Calculated properties

orthorhombic Sc₂(TeO₃)₃ (Pnma, No. 62) by HSE06 => calculated band gap 4.57 eV
BaPbMnS3 (Cmcm) by r2SCAN+rVV10 => calculated band gap 1.83 eV
Sc3Ru3Ge2Si (P-62m) by r²SCAN => calculated band gap 0.00 eV
rhombohedral Ba₆Bi₂Al₁₂O₂₇ (R3, No. 146) by HSE06 => calculated band gap 4.72 eV